Calculated properties

HSE06 predicts that the Hf–S complex (HfAl–SN) in 2H-AlN (charge +1, spin 1/2, about Cs symmetry, nucleus: Al with 3 N at 1.85 to 1.86 Å and 1 S at 2.21 Å, 3.75 Å from the atom with the most spin, mean of 2 alike) (remark: the isotropic part lacks core polarization) has a principal ²⁷Al hyperfine coupling of smallest magnitude of 7.93 MHz, a principal ²⁷Al hyperfine coupling of second-largest magnitude of 8.31 MHz and a largest-magnitude principal component of A(²⁷Al) of 11.5 MHz.